Calculated properties

When CoFeNi4Pt4(1 1 0) [P4mm] (3.8 Å thick film) is calculated with HISS (remark: doubtful: the cells may be in different spin or electronic states, so their differences needn't come from the stated change), the E_vac − E_F is 4.83 eV.